Simulation summary

When a normal Si–Si bond plus 2 extra F atoms near the interface of SiO2 with Si0.5Ge0.5(001) pseudomorphically strained to Si (1.6 Å from interface 1 on the Si0.5Ge0.5 side) is calculated with HSE06 (remark: one site in one model; one charge is only metastable; its depth differs with its charge; this method missed its lab check), the (+2/0) charge transition level above the VBM of Si0.5Ge0.5 is -0.78 eV and the (+1/0) charge transition level above the VBM of Si0.5Ge0.5 is -1.04 eV.